Computed values

r2SCAN, from the Fermi surface run on Ni2PdAl2 in I4/mmm finished: average plasma frequency = 5.61 eV
r2SCAN+rVV10, from the Fermi surface run on tetragonal Pd2KH4 in I4/mmm finished: average plasma frequency = 4.48 eV
r2SCAN+rVV10, from the Fermi surface run on tetragonal ZrLu2Sb2 in P4/nmm finished: average plasma frequency = 3.21 eV
r2SCAN+rVV10, from the Fermi surface run on Sr3Tl2H2 in I4/mmm finished: average plasma frequency = 4.47 eV
r2SCAN+rVV10, from the Fermi surface run on tetragonal ZrSiTe in P4/nmm finished: average plasma frequency = 3.42 eV
r2SCAN, from the Fermi surface run on trigonal RuY3As2 in P-3m1 finished: average plasma frequency = 1.92 eV
r2SCAN, from the Fermi surface run on Mo2Cu3Ga8 in I-43d finished: average plasma frequency = 2.46 eV
r2SCAN+rVV10, from the Fermi surface run on La2MgSi2 in P4/mbm finished: average plasma frequency = 2.36 eV
r2SCAN, from the Fermi surface run on cubic IrFe in Pm-3m finished: average plasma frequency = 2.11 eV
r2SCAN, from the Fermi surface run on trigonal Rh2TaB2 in P31 finished: average plasma frequency = 1.74 eV
r2SCAN, from the Fermi surface run on tetragonal Mo2VP in I-42m finished: average plasma frequency = 2.21 eV
r2SCAN, from the Fermi surface run on tetragonal Mn2CsP2 in I4/mmm finished: average plasma frequency = 1.63 eV
r2SCAN, from the Fermi surface run on BaMgGa in P4/nmm finished: average plasma frequency = 3.24 eV
r2SCAN, from the Fermi surface run on tetragonal Bi2SrKO6 in I-42m finished: average plasma frequency = 3.60 eV
r2SCAN, from the Fermi surface run on tetragonal AgCuMn3 in P4/nmm finished: average plasma frequency = 3.94 eV
r2SCAN+rVV10, from the Fermi surface run on tetragonal Sn2FeZr5 in I4/mcm finished: average plasma frequency = 2.59 eV